First-principles data

monoclinic HfO2(010) between Mo(110) electrodes, Al on Mo's site (in the electrode's outer plane; nearest its centre are Al at 0.0 Å, O at 1.9 Å and Mo at 2.7 Å) in a stack | PBEsol on r2SCAN geometries (remark: atoms' shifts narrowly missed their lab check; one small model of the interface) | initial-state Mo 3d binding-energy shift caused by the defect (one atom 3.1 Å from the defect's centre, the lower in value of 2 sorts there) -0.02 eV | initial-state Mo 3d binding-energy shift caused by the defect (one atom 3.1 Å from the defect's centre, the higher in value of 2 sorts there) 0.04 eV | initial-state Mo 3d binding-energy shift caused by the defect (one atom 3.2 Å from the defect's centre) 0.02 eV | initial-state Hf 4f binding-energy shift caused by the defect (one atom 3.9 Å from the defect's centre) 0.02 eV | initial-state O 1s binding-energy shift caused by the defect (one atom 4.0 Å from the defect's centre) -0.02 eV | initial-state O 1s binding-energy shift caused by the defect (one atom 4.1 Å from the defect's centre) 0.03 eV